{"formula": "sinoite (disilicon dinitride oxide)", "case": "[100] axis strained by +2.4%, remaining dimensions unchanged", "xc": "GLLB-SC", "directional harmonic mean hole mass ⟨1/mh*⟩⁻¹ [m_0]": 1.869}